Calculated properties

Crystal	Symmetry	Theory	Result
Ni3P2	C2/m, No. 12	DFT-HSE06	calculated band gap 0.00 eV
K2TlBiF6	R3, No. 146	DFT-r2SCAN	energy above hull 40 meV/atom; cohesive energy 3.74 eV/atom; density 4.97 g/cm³; formation energy with spin-orbit coupling -2.535 eV/atom